| Compound | Space group | Theory | Result | measured |
|---|---|---|---|---|
| LuPdSn | F$\bar{4}$3m | r²SCAN | shear modulus of elasticity 32 GPa; tensile modulus 86 GPa | - |
| TiOI | Pmmn | HSE06 | calculated bandgap 1.64 eV | - |
| PbHfS$_3$ | Pnma | GGA-PBE | D$_{calc}$ 6.41 g/cm^3; energy above the lowest-energy combination of other phases 4 meV per atom; cohesive energy per atom 4.87 eV/atom | density 6.84 g/cm³ (orthorhombic, X-ray density) |
| LiCoSbO$_4$ | Imma | r²SCAN+U | volume per atom 11.1 Å³/atom | - |